Q: What does r²SCAN give for a neutral native Sc interstitial (Scᵢ) in ScAgGe in P31m (27-atom cell) (remark: doubtful: a label or description may not fit the structure that was computed)?
A: The largest shift of a host atom is 3.103 Å.